DFT results

At the r2SCAN level, KO₃At (#161) shows a volume per atom of 16.7 Å3/atom.

According to PET-OMAD-S (machine-learned potential), MgGaAl (Imma) has a bulk modulus K of 58 GPa.